Computed values

When the intermediate in the aqueous cleavage of the Al-As bond of AlCl2(H2O)-AsH2 (a cluster model of AlAs) by OH⁻ (3 further explicit waters, etchant at 1 mol/L, hydrolysis; at this point: with the bond broken and no new group other than water on the metal) is calculated with B3LYP-D4/C-PCM, the Al-As distance (bond to the leaving group) is 4.371 Å.